| Crystal | Symmetry | Method | Result |
|---|---|---|---|
| orthorhombic Al3Cu6MoTa2 | Cmmm | DFT-r2SCAN | mean distance from Mo to its 12 nearest neighbours 2.748 Å |
| orthorhombic Al9Mo2Nb | Fmmm | DFT-r2SCAN | mean distance from Mo to its 12 nearest neighbours 2.780 Å |
| monoclinic Ge4MoTaTi6 | C2/m | DFT-r2SCAN | mean distance from Mo to its 12 nearest neighbours 2.818 Å; mean distance from Ta to its 12 nearest neighbours 2.821 Å |